Al2MnO4 spinel in Fd-3m, transition: Néel by r2SCAN+U fit to orders -> mean-field Néel temperature T_N from energy mapping 99 K, Weiss constant from a fit to ordered spin states -120 K, magnon bandwidth W from a fit to the energies of magnetic configurations 10 meV, spin-wave velocity (total-energy mapping) 3.1 km s⁻¹; vs experimental value: Curie-Weiss temperature -158 K (spinel)